Relaxed structures from a DFT study of these cases:
- interstitial C in Pd2Al3 (P-3m1)
- off-center C on Al's site in Pd2Al3 (P-3m1)
- C at a vacancy of Pd near Pd on Al's site in Pd2Al3 (P-3m1)
- off-center C on Pd's site in Pd2Al3 (P-3m1)
- the rearranged defect that replaces one Al with C in Pd2Al3 (P-3m1)

They can include metastable forms and reference structures, such as a clean host or a free molecule. Learned potentials proposed many of the starting structures, and made any amorphous part.

A periodic cell (Al107CPd72), relaxed in r2SCAN:
180
Lattice="0 0 -15.4877 12.6541 7.3058 -5.1626 0 -14.6116 -5.1626" pbc="T T T"
Al 8.444 -9.733 -23.988
Al 10.59 -6.062 -23.949
Pd 12.521 -4.948 -22.668
Al 10.518 -8.538 -22.475
Pd 6.304 -6.093 -21.464
Pd 8.445 -2.445 -21.463
Pd 10.55 1.221 -21.464
Pd 12.652 4.868 -21.469
Pd 4.19 -9.757 -21.448
Pd 10.422 -6.159 -21.402
Al 12.632 -7.24 -20.8
Al 10.591 -3.705 -20.8
Al 2.024 -11.008 -20.55
Al 8.397 -7.328 -20.619
Al 10.549 3.67 -20.634
Pd 6.319 -8.528 -19.833
Pd 8.419 -4.862 -19.827
Pd 12.648 -4.874 -19.82
Pd 10.538 -1.239 -19.842
C 0.893 -11.661 -19.042
Al 2.058 -13.3 -18.829
Al 0.056 -9.832 -18.829
Al 4.209 -9.746 -18.823
Al 2.11 -6.079 -18.822
Al 6.32 -6.084 -18.819
Al 10.55 -6.085 -18.817
Al 12.648 -2.452 -18.825
Al 4.223 -2.434 -18.825
Al 8.441 -2.449 -18.825
Al 6.332 1.216 -18.827
Al 10.55 1.205 -18.828
Al 2.109 -8.494 -17.325
Al 6.32 -8.527 -17.314
Al 10.539 -8.525 -17.314
Al 4.213 -4.862 -17.312
Al 8.432 -4.875 -17.314
Al 12.652 -4.872 -17.318
Al 6.333 -1.217 -17.32
Al 10.547 -1.225 -17.322
Al 8.443 2.431 -17.323
Pd 0.007 -9.676 -16.285
Pd 4.206 -9.748 -16.307
Pd 2.112 -6.07 -16.292
Pd 6.321 -6.088 -16.295
Pd 10.539 -6.092 -16.294
Pd 4.209 -2.423 -16.294
Pd 8.435 -2.439 -16.3
Pd 2.134 1.198 -16.335
Pd 6.345 1.211 -16.31
Pd 10.547 1.213 -16.304
Pd 8.42 4.853 -16.302
Pd 12.65 4.883 -16.3
Al 2.078 -10.977 -15.524
Al 0.002 -7.302 -15.487
Al 4.213 -7.306 -15.488
Al 8.43 -7.309 -15.487
Al 12.651 -7.305 -15.485
Al 6.322 -3.651 -15.482
Al 10.544 -3.656 -15.485
Al 2.103 -3.622 -15.464
Al 4.223 0.004 -15.475
Al 8.441 -0.004 -15.488
Al 6.32 3.649 -15.494
Al 10.543 3.652 -15.487
Pd 4.217 -12.17 -14.675
Pd 2.114 -8.528 -14.675
Pd 6.319 -8.528 -14.677
Pd -0.001 -4.865 -14.675
Pd 4.214 -4.864 -14.673
Pd 8.432 -4.873 -14.676
Pd 12.649 -4.873 -14.673
Pd 2.071 -1.157 -14.67
Pd 6.327 -1.218 -14.677
Pd 10.549 -1.22 -14.68
Pd 4.244 2.423 -14.693
Pd 8.438 2.432 -14.673
Pd 10.544 6.069 -14.664
Al 2.091 -13.391 -13.663
Al 4.212 -9.745 -13.661
Al 2.106 -6.092 -13.659
Al 6.32 -6.089 -13.659
Al -0.001 -2.419 -13.658
Al 4.2 -2.421 -13.663
Al 8.439 -2.441 -13.66
Al 6.335 1.214 -13.659
Al 10.548 1.222 -13.662
Al 8.436 4.863 -13.656
Al 12.645 4.881 -13.663
Al 10.555 -6.082 -13.649
Al 4.212 -12.177 -12.157
Al 2.106 -8.528 -12.157
Al 6.326 -8.524 -12.152
Al 10.529 -8.525 -12.155
Al -0.001 -4.861 -12.157
Al 4.219 -4.862 -12.155
Al 8.427 -4.883 -12.155
Al 2.118 -1.208 -12.159
Al 6.331 -1.218 -12.156
Al 10.531 -1.201 -12.162
Al 4.243 2.421 -12.163
Al 8.441 2.427 -12.15
Pd 12.65 -2.404 -11.173
Pd 0 -9.742 -11.138
Pd 4.22 -9.74 -11.138
Pd 8.438 -9.738 -11.132
Pd 2.112 -6.088 -11.137
Pd 6.331 -6.088 -11.132
Pd 10.546 -6.088 -11.126
Pd 4.223 -2.433 -11.139
Pd 8.433 -2.436 -11.144
Pd 2.169 1.191 -11.122
Pd 6.344 1.211 -11.13
Pd 10.551 1.204 -11.132
Pd 8.433 4.865 -11.133
Pd 12.65 4.871 -11.137
Al 10.589 -3.676 -10.451
Al 2.107 -10.96 -10.327
Al 0.002 -7.305 -10.334
Al 4.219 -7.304 -10.32
Al 8.439 -7.304 -10.316
Al 6.344 -3.658 -10.309
Al 2.107 -3.646 -10.33
Al 4.222 -0.001 -10.325
Al 8.46 -0.02 -10.301
Al 6.324 3.648 -10.326
Al 10.544 3.647 -10.319
Pd 2.11 -8.522 -9.516
Pd 6.326 -8.524 -9.511
Pd 10.577 -8.487 -9.507
Pd -0.001 -4.868 -9.519
Pd 4.221 -4.864 -9.52
Pd 8.484 -4.861 -9.507
Pd 10.579 -1.281 -9.508
Pd 2.087 -1.213 -9.517
Pd 6.331 -1.221 -9.513
Pd 8.439 2.429 -9.511
Pd 10.541 6.086 -9.514
Al 2.095 -13.381 -8.505
Al 0.004 -9.76 -8.505
Al 4.212 -9.745 -8.491
Al 2.11 -6.083 -8.501
Al 6.338 -6.085 -8.501
Al 4.21 -2.424 -8.503
Al 8.45 -2.444 -8.496
Al 6.323 1.217 -8.497
Al 10.548 1.195 -8.5
Al 8.432 4.865 -8.497
Al 12.651 4.876 -8.497
Al 4.214 -12.175 -6.994
Al 2.109 -8.527 -6.994
Al 6.305 -8.536 -6.988
Al 0.003 -4.865 -6.995
Al 4.217 -4.862 -6.998
Al 8.41 -4.887 -6.987
Al 2.104 -1.213 -6.996
Al 6.335 -1.224 -6.994
Al 10.558 -1.215 -6.996
Al 8.444 2.432 -6.992
Al 0.012 -12.169 -6.927
Pd 2.112 -6.07 -5.985
Pd 4.215 -2.432 -5.978
Pd 2.108 1.218 -5.976
Pd 6.329 1.22 -5.975
Al 0.002 -14.562 -5.288
Al 4.211 -7.31 -5.169
Al 6.325 -3.654 -5.162
Al 2.108 -3.647 -5.163
Al 4.22 0.001 -5.171
Al 8.441 -0.005 -5.168
Al 6.329 3.653 -5.158
Al 0.006 -7.304 -5.149
Pd 2.112 -8.495 -4.368
Pd 0 -4.87 -4.352
Pd 2.109 -1.214 -4.355
Pd 6.329 -1.22 -4.356
Pd 4.219 2.436 -4.354
Pd 8.443 2.434 -4.358
Pd 4.216 -4.867 -4.348
Al 0.002 -4.867 -1.83
Al 2.117 -1.238 -1.837

A periodic cell (Al108CPd71), relaxed in r2SCAN:
180
Lattice="0 0 -15.4877 12.6541 7.3058 -5.1626 0 -14.6116 -5.1626" pbc="T T T"
C 11.973 -4.477 -24.14
Al 8.464 -9.721 -23.984
Al 10.618 -5.972 -23.973
Al 12.59 -2.557 -23.973
Al 10.549 -8.496 -22.477
Pd 4.22 -9.746 -21.47
Pd 8.432 -9.736 -21.462
Pd 6.315 -6.094 -21.458
Pd 8.445 -2.44 -21.47
Pd 10.544 1.231 -21.458
Pd 10.522 -6.112 -21.418
Al 6.315 -10.962 -20.643
Al 4.192 -7.329 -20.63
Al 8.423 -7.312 -20.633
Al 10.535 -3.647 -20.615
Al 12.653 0.015 -20.633
Al 10.552 3.687 -20.63
Pd 4.175 -12.162 -19.842
Pd 6.318 -8.527 -19.835
Pd 8.426 -4.869 -19.835
Pd 12.643 -4.864 -19.822
Pd 10.539 -1.21 -19.835
Pd 12.652 2.445 -19.835
Al 4.207 -9.741 -18.823
Al 2.106 -6.123 -18.822
Al 6.319 -6.091 -18.819
Al 10.535 -6.097 -18.807
Al 4.222 -2.442 -18.827
Al 8.431 -2.432 -18.822
Al 6.335 1.217 -18.827
Al 10.544 1.226 -18.819
Al 12.648 4.88 -18.823
Al 4.229 -12.163 -17.316
Al 2.087 -8.54 -17.314
Al 6.321 -8.526 -17.316
Al 4.207 -4.875 -17.318
Al 8.435 -4.868 -17.314
Al 6.329 -1.219 -17.318
Al 10.542 -1.218 -17.314
Al 8.434 2.447 -17.318
Al -0.001 -12.176 -17.221
Pd 2.08 -13.377 -16.35
Pd 0.009 -9.709 -16.255
Pd 4.215 -9.739 -16.297
Pd 2.103 -6.087 -16.3
Pd 6.327 -6.085 -16.297
Pd 10.543 -6.091 -16.301
Pd 0.005 -2.434 -16.307
Pd 4.219 -2.437 -16.301
Pd 8.433 -2.434 -16.299
Pd 2.113 1.215 -16.301
Pd 6.329 1.217 -16.301
Pd 10.542 1.216 -16.297
Pd 12.651 4.872 -16.297
Al 2.109 -10.947 -15.462
Al 4.219 -7.301 -15.491
Al 8.434 -7.308 -15.496
Al 6.329 -3.652 -15.477
Al 10.547 -3.654 -15.493
Al 2.105 -3.641 -15.48
Al 4.227 -0.005 -15.517
Al 8.436 -0.002 -15.477
Al 10.542 3.649 -15.491
Al 12.644 7.3 -15.462
Pd 2.122 -8.51 -14.664
Pd 6.33 -8.526 -14.674
Pd 4.214 -4.864 -14.68
Pd 8.438 -4.872 -14.677
Pd 2.075 -1.187 -14.68
Pd 6.329 -1.219 -14.672
Pd 10.547 -1.219 -14.677
Pd 8.428 2.435 -14.68
Pd 10.54 6.07 -14.664
Al 2.105 -13.392 -13.671
Al 4.224 -9.74 -13.658
Al 2.11 -6.077 -13.657
Al 6.325 -6.087 -13.659
Al 10.565 -6.079 -13.676
Al 4.205 -2.416 -13.663
Al 8.445 -2.441 -13.652
Al 2.184 1.174 -13.684
Al 6.304 1.219 -13.663
Al 10.543 1.219 -13.659
Al 8.427 4.864 -13.657
Al 0.003 -9.728 -13.644
Al 2.114 -8.522 -12.15
Al 6.329 -8.517 -12.152
Al 0 -4.864 -12.153
Al 4.222 -4.863 -12.155
Al 8.442 -4.863 -12.154
Al 2.103 -1.234 -12.154
Al 10.542 -1.227 -12.154
Al 8.431 2.428 -12.155
Al 12.649 2.43 -12.152
Al 10.546 6.083 -12.15
Al 0 -12.177 -12.143
Al 12.637 -4.86 -12.11
Al 6.355 -1.234 -12.148
Pd 10.505 -6.116 -11.189
Pd 0.001 -9.738 -11.138
Pd 4.224 -9.741 -11.139
Pd 8.447 -9.729 -11.129
Pd 2.113 -6.087 -11.135
Pd 6.322 -6.084 -11.138
Pd 8.472 -2.456 -11.124
Pd 4.228 -2.436 -11.138
Pd 6.333 1.209 -11.138
Pd 10.539 1.22 -11.138
Pd 8.437 4.867 -11.135
Al 12.651 -7.24 -10.462
Al 2.111 -10.96 -10.324
Al 0.001 -7.303 -10.334
Al 4.222 -7.304 -10.32
Al 8.434 -7.302 -10.304
Al 6.343 -3.653 -10.325
Al 2.113 -3.65 -10.325
Al 4.213 0.003 -10.34
Al 8.445 -0.014 -10.325
Al 12.649 0 -10.304
Al 6.326 3.648 -10.325
Al 10.545 3.649 -10.32
Al 10.764 -3.779 -10.122
Pd 0.006 -12.18 -9.514
Pd 2.111 -8.522 -9.516
Pd 6.33 -8.522 -9.513
Pd 10.594 -8.45 -9.499
Pd 0.003 -4.872 -9.512
Pd 4.219 -4.866 -9.51
Pd 8.459 -4.873 -9.526
Pd 2.109 -1.206 -9.526
Pd 6.326 -1.217 -9.51
Pd 10.559 -1.237 -9.526
Pd 4.208 2.43 -9.526
Pd 8.432 2.432 -9.51
Pd 10.545 6.086 -9.516
Al 2.096 -13.386 -8.497
Al 0.002 -9.763 -8.513
Al 4.217 -9.745 -8.499
Al 2.111 -6.082 -8.496
Al 6.336 -6.079 -8.498
Al 0.001 -2.441 -8.496
Al 4.219 -2.434 -8.498
Al 8.451 -2.444 -8.501
Al 6.327 1.216 -8.498
Al 10.542 1.205 -8.498
Al 8.431 4.866 -8.496
Al 2.127 -8.507 -6.997
Al 6.325 -8.522 -6.993
Al 4.215 -4.878 -6.989
Al 8.427 -4.885 -6.993
Al 2.109 -1.216 -6.999
Al 6.333 -1.221 -6.993
Al 10.553 -1.203 -6.993
Al 4.216 2.434 -6.999
Al 8.441 2.442 -6.989
Al 12.652 2.436 -6.993
Al 10.54 6.065 -6.997
Pd 0.004 -9.692 -6.026
Pd 2.104 -6.103 -5.966
Pd 0.003 -2.441 -5.977
Pd 4.214 -2.44 -5.976
Pd 2.114 1.215 -5.984
Pd 6.329 1.223 -5.976
Al 2.051 -10.989 -5.299
Al 2.109 -3.661 -5.157
Al 6.324 -3.655 -5.171
Al 0.002 -0.001 -5.161
Al 4.221 -0.002 -5.169
Al 8.436 0.004 -5.171
Al 6.334 3.657 -5.157
Pd 0 -4.874 -4.351
Pd 2.111 -1.219 -4.359
Pd 6.33 -1.219 -4.355
Pd 4.22 2.434 -4.359
Pd 2.07 -8.603 -4.337
Pd 4.214 -4.879 -4.35
Pd 8.442 2.443 -4.35
Al 0.003 -2.432 -3.336
Al 2.125 -1.223 -1.84
Al 4.231 2.425 -1.84

A periodic cell (Al108CPd71), relaxed in r2SCAN:
180
Lattice="0 0 -15.4877 12.6541 7.3058 -5.1626 0 -14.6116 -5.1626" pbc="T T T"
Al 8.484 -9.71 -23.991
Al 10.696 -5.936 -23.961
Al 10.55 -8.48 -22.482
Pd 4.229 -9.742 -21.481
Pd 8.433 -9.739 -21.464
Pd 6.32 -6.097 -21.461
Pd 8.439 -2.439 -21.459
Pd 10.561 1.228 -21.464
Pd 10.513 -6.102 -21.401
Al 6.305 -10.965 -20.633
Al 4.189 -7.333 -20.629
Al 8.416 -7.316 -20.622
Al 10.535 -3.658 -20.606
Al 10.563 3.698 -20.634
Al 0 -14.11 -20.412
Pd 10.552 -1.219 -19.853
Pd 4.14 -12.162 -19.828
Pd 6.315 -8.53 -19.835
Pd 8.416 -4.869 -19.827
C 0 -12.444 -19.004
Al 0 -10.227 -18.92
Al 1.958 -13.242 -18.799
Al 4.201 -9.75 -18.822
Al 2.097 -6.14 -18.821
Al 6.309 -6.093 -18.817
Al 10.524 -6.097 -18.795
Al 4.215 -2.437 -18.819
Al 8.43 -2.429 -18.823
Al 6.347 1.219 -18.825
Al 10.55 1.223 -18.825
Al 2.06 -8.569 -17.337
Al 6.317 -8.529 -17.314
Al 4.192 -4.867 -17.315
Al 8.423 -4.867 -17.314
Al 6.314 -1.211 -17.315
Al 10.544 -1.217 -17.326
Al 8.435 2.449 -17.318
Al 0 -12.266 -17.083
Pd 2.17 1.201 -16.375
Pd 0 -9.79 -16.329
Pd 4.215 -9.745 -16.297
Pd 2.093 -6.078 -16.301
Pd 6.314 -6.082 -16.297
Pd 10.533 -6.094 -16.297
Pd 0 -2.403 -16.304
Pd 4.199 -2.426 -16.29
Pd 8.425 -2.428 -16.306
Pd 6.32 1.228 -16.292
Pd 10.539 1.218 -16.301
Al 0 -7.315 -15.501
Al 4.205 -7.302 -15.501
Al 8.427 -7.308 -15.497
Al 10.539 -3.65 -15.492
Al 2.091 -3.608 -15.471
Al 6.311 -3.645 -15.48
Al 4.207 0.007 -15.469
Al 8.428 0.004 -15.482
Al 10.546 3.653 -15.497
Al 2.119 -10.964 -15.444
Pd 2.102 -8.524 -14.691
Pd 6.325 -8.52 -14.674
Pd 0 -4.863 -14.668
Pd 4.201 -4.863 -14.676
Pd 8.422 -4.866 -14.688
Pd 6.314 -1.21 -14.68
Pd 10.54 -1.214 -14.689
Pd 2.029 -1.108 -14.676
Pd 8.434 2.439 -14.674
Pd 10.536 6.072 -14.665
Pd 0 -12.189 -14.604
Al 0 -9.737 -13.664
Al 4.224 -9.735 -13.661
Al 2.104 -6.083 -13.662
Al 6.307 -6.087 -13.663
Al 10.55 -6.078 -13.687
Al 0 -2.395 -13.662
Al 4.17 -2.404 -13.665
Al 8.433 -2.432 -13.668
Al 6.299 1.235 -13.66
Al 10.544 1.221 -13.662
Al 8.425 4.861 -13.654
Al 2.11 -8.522 -12.163
Al 6.34 -8.517 -12.153
Al 0 -4.855 -12.153
Al 4.219 -4.857 -12.155
Al 8.401 -4.872 -12.171
Al 2.104 -1.174 -12.156
Al 6.322 -1.218 -12.16
Al 10.541 -1.2 -12.169
Al 8.435 2.421 -12.151
Al 0 -12.178 -12.121
Al 4.203 2.426 -12.148
Al 10.544 6.078 -12.148
Pd 10.484 -6.104 -11.212
Pd 8.425 -2.436 -11.156
Pd 0 -9.732 -11.145
Pd 4.229 -9.734 -11.144
Pd 2.115 -6.088 -11.139
Pd 6.334 -6.078 -11.129
Pd 0 -2.428 -11.135
Pd 4.221 -2.433 -11.139
Pd 2.141 1.204 -11.076
Pd 6.334 1.209 -11.136
Pd 10.55 1.201 -11.128
Pd 8.436 4.862 -11.132
Al 10.589 -3.695 -10.52
Al 2.115 -10.956 -10.33
Al 0 -7.302 -10.338
Al 4.226 -7.302 -10.32
Al 8.447 -7.299 -10.307
Al 2.109 -3.653 -10.335
Al 6.349 -3.66 -10.308
Al 4.238 -0.01 -10.297
Al 8.465 -0.027 -10.304
Al 6.332 3.65 -10.324
Al 10.548 3.643 -10.309
Al 0 -0.022 -10.243
Pd 0 -12.176 -9.522
Pd 2.114 -8.52 -9.527
Pd 6.34 -8.515 -9.518
Pd 10.625 -8.414 -9.513
Pd 0 -4.875 -9.512
Pd 4.22 -4.867 -9.512
Pd 8.514 -4.856 -9.503
Pd 10.58 -1.318 -9.513
Pd 2.118 -1.234 -9.502
Pd 6.339 -1.224 -9.51
Pd 4.238 2.436 -9.502
Pd 8.442 2.422 -9.512
Pd 10.543 6.084 -9.519
Al 2.104 -13.383 -8.525
Al 0 -9.754 -8.518
Al 4.221 -9.738 -8.505
Al 2.11 -6.085 -8.499
Al 6.355 -6.071 -8.498
Al 0 -2.451 -8.492
Al 4.229 -2.445 -8.492
Al 8.453 -2.444 -8.497
Al 2.13 1.208 -8.47
Al 6.345 1.213 -8.492
Al 10.557 1.166 -8.496
Al 8.439 4.868 -8.494
Al 0 -12.185 -6.986
Al 2.113 -8.505 -7.007
Al 6.332 -8.524 -6.998
Al 0 -4.884 -6.986
Al 4.22 -4.885 -6.988
Al 8.451 -4.88 -6.985
Al 10.594 -1.263 -7.012
Al 2.11 -1.227 -6.986
Al 6.337 -1.224 -6.989
Al 4.231 2.439 -6.989
Al 8.462 2.439 -6.99
Al 10.557 6.093 -6.993
Pd 0 -9.712 -6.022
Pd 2.104 -6.105 -5.965
Pd 0 -2.446 -5.973
Pd 4.218 -2.444 -5.969
Pd 2.121 1.212 -5.972
Pd 6.34 1.223 -5.972
Pd 8.455 4.88 -5.965
Al 2.065 -11 -5.358
Al 6.322 -3.656 -5.161
Al 0 -0.003 -5.169
Al 4.227 -0.002 -5.172
Al 8.449 0.004 -5.176
Al 6.343 3.661 -5.155
Al 0 -7.326 -5.127
Al 2.106 -3.663 -5.146
Pd 2.075 -8.624 -4.351
Pd 2.111 -1.222 -4.357
Pd 4.232 2.44 -4.363
Pd 8.453 2.443 -4.351
Pd 0 -4.88 -4.347
Pd 4.212 -4.884 -4.35
Pd 6.329 -1.214 -4.349
Al 0 -2.427 -3.332
Al 0 -4.833 -1.824
Al 2.097 -1.213 -1.83
Al 4.253 2.434 -1.846

A periodic cell (Al108CPd71), relaxed in r2SCAN:
180
Lattice="0 0 -15.4877 12.6541 7.3058 -5.1626 0 -14.6116 -5.1626" pbc="T T T"
C 12.444 -4.992 -24.229
Al 10.614 -6.048 -23.905
Al 10.544 -8.515 -22.466
Al 12.588 -4.909 -22.287
Pd 4.234 -9.732 -21.484
Pd 6.321 -6.092 -21.461
Pd 8.438 -2.438 -21.458
Pd 10.558 1.225 -21.465
Pd 12.647 4.9 -21.47
Pd 10.501 -6.113 -21.378
Al 6.301 -10.968 -20.63
Al 4.197 -7.324 -20.63
Al 8.412 -7.32 -20.613
Al 10.528 -3.652 -20.593
Al 10.559 3.69 -20.634
Pd 4.131 -12.153 -19.83
Pd 6.316 -8.53 -19.834
Pd 8.41 -4.867 -19.821
Pd 12.646 -4.875 -19.783
Pd 10.546 -1.212 -19.845
Al 1.889 -13.186 -18.846
Al 0.07 -10.035 -18.846
Al 4.21 -9.746 -18.82
Al 2.101 -6.126 -18.821
Al 6.306 -6.092 -18.814
Al 10.524 -6.101 -18.79
Al 4.21 -2.43 -18.819
Al 8.426 -2.426 -18.82
Al 6.34 1.219 -18.825
Al 10.548 1.226 -18.822
Al 8.475 4.893 -18.828
Al 4.195 -12.185 -17.319
Al 2.09 -8.539 -17.319
Al 6.319 -8.528 -17.312
Al 4.194 -4.86 -17.313
Al 8.421 -4.865 -17.311
Al 12.653 -4.871 -17.295
Al 6.312 -1.209 -17.312
Al 10.541 -1.215 -17.321
Al 8.432 2.444 -17.315
Pd 2.154 1.213 -16.363
Pd 2.094 -13.381 -16.296
Pd 0.003 -9.761 -16.296
Pd 4.217 -9.742 -16.296
Pd 2.095 -6.069 -16.299
Pd 6.313 -6.081 -16.294
Pd 10.532 -6.096 -16.301
Pd 4.196 -2.417 -16.288
Pd 8.423 -2.427 -16.302
Pd 6.315 1.225 -16.29
Pd 10.539 1.217 -16.297
Pd 8.43 4.867 -16.299
Al 2.113 -10.956 -15.451
Al 0.001 -7.303 -15.488
Al 4.21 -7.296 -15.49
Al 8.426 -7.311 -15.5
Al 10.539 -3.651 -15.5
Al 2.088 -3.596 -15.468
Al 6.311 -3.641 -15.474
Al 4.201 0.011 -15.463
Al 8.427 0.001 -15.474
Al 10.544 3.647 -15.485
Al 12.646 7.291 -15.431
Pd 2.109 -8.516 -14.682
Pd 6.327 -8.524 -14.674
Pd 0 -4.862 -14.666
Pd 4.2 -4.853 -14.676
Pd 8.424 -4.866 -14.689
Pd 6.316 -1.21 -14.673
Pd 10.544 -1.218 -14.685
Pd 2.008 -1.093 -14.675
Pd 8.429 2.435 -14.673
Pd 10.535 6.064 -14.659
Al 0.001 -9.731 -13.656
Al 4.225 -9.737 -13.662
Al 2.108 -6.074 -13.659
Al 6.316 -6.082 -13.66
Al 10.55 -6.086 -13.704
Al -0.001 -2.405 -13.661
Al 4.166 -2.39 -13.664
Al 8.442 -2.438 -13.661
Al 6.29 1.23 -13.658
Al 10.545 1.208 -13.656
Al 8.423 4.854 -13.652
Al 2.114 -8.518 -12.161
Al 6.341 -8.515 -12.155
Al 0 -4.858 -12.15
Al 8.428 -4.859 -12.163
Al 12.648 -4.874 -12.174
Al 4.226 -4.849 -12.156
Al 2.096 -1.164 -12.165
Al 10.548 -1.238 -12.157
Al 8.433 2.409 -12.15
Al 6.355 -1.238 -12.15
Al 10.543 6.073 -12.148
Pd 10.462 -6.136 -11.249
Pd 0.001 -9.731 -11.146
Pd 4.232 -9.733 -11.147
Pd 2.119 -6.084 -11.138
Pd 6.337 -6.074 -11.128
Pd 8.458 -2.457 -11.145
Pd -0.001 -2.432 -11.133
Pd 4.231 -2.428 -11.14
Pd 6.336 1.196 -11.136
Pd 10.55 1.189 -11.125
Pd 8.436 4.855 -11.132
Al 2.116 -10.955 -10.335
Al 0.003 -7.301 -10.338
Al 4.231 -7.298 -10.321
Al 8.441 -7.303 -10.318
Al 6.366 -3.659 -10.309
Al 2.115 -3.648 -10.336
Al 4.221 0 -10.325
Al 8.475 -0.046 -10.306
Al 6.331 3.641 -10.327
Al 10.547 3.633 -10.311
Al 12.614 -6.824 -10.133
Al 10.942 -3.929 -10.133
Pd 0 -12.176 -9.534
Pd 2.119 -8.517 -9.53
Pd 6.341 -8.515 -9.52
Pd 10.617 -8.429 -9.506
Pd 0.004 -4.875 -9.511
Pd 4.226 -4.861 -9.512
Pd 8.554 -4.855 -9.506
Pd 10.602 -1.368 -9.513
Pd 2.115 -1.22 -9.52
Pd 6.335 -1.222 -9.504
Pd 4.224 2.432 -9.52
Pd 8.442 2.411 -9.513
Pd 10.543 6.076 -9.526
Al 2.103 -13.382 -8.525
Al 0.007 -9.752 -8.525
Al 4.224 -9.738 -8.508
Al 2.117 -6.078 -8.5
Al 6.366 -6.066 -8.503
Al 8.462 -2.452 -8.498
Al 0.003 -2.449 -8.495
Al 4.227 -2.437 -8.496
Al 2.118 1.213 -8.493
Al 6.339 1.21 -8.497
Al 10.558 1.15 -8.501
Al 8.436 4.857 -8.497
Al 2.122 -8.495 -7.011
Al 6.335 -8.519 -6.999
Al 0 -4.888 -6.987
Al 4.223 -4.878 -6.99
Al 8.443 -4.875 -6.978
Al 10.585 -1.256 -7.003
Al 2.109 -1.222 -6.996
Al 6.337 -1.224 -6.988
Al 4.225 2.437 -6.999
Al 8.459 2.432 -6.993
Al 12.651 2.47 -6.987
Al 10.551 6.075 -7.001
Pd 0.019 -9.699 -6.038
Pd 2.11 -6.102 -5.965
Pd 0.001 -2.451 -5.977
Pd 4.214 -2.44 -5.972
Pd 2.119 1.213 -5.984
Pd 6.336 1.224 -5.975
Pd 8.454 4.872 -5.966
Al 2.078 -10.977 -5.39
Al 6.321 -3.651 -5.16
Al -0.001 -0.006 -5.175
Al 4.223 0 -5.176
Al 8.443 0.003 -5.174
Al 6.34 3.66 -5.158
Al 0.001 -7.326 -5.138
Al 2.106 -3.661 -5.149
Pd 2.108 -1.219 -4.36
Pd 4.229 2.441 -4.367
Pd 2.086 -8.611 -4.343
Pd 0.001 -4.884 -4.348
Pd 4.214 -4.876 -4.348
Pd 6.325 -1.212 -4.348
Pd 8.448 2.438 -4.349
Al 0.001 -2.429 -3.336
Al 2.093 -1.205 -1.832
Al 4.249 2.432 -1.848
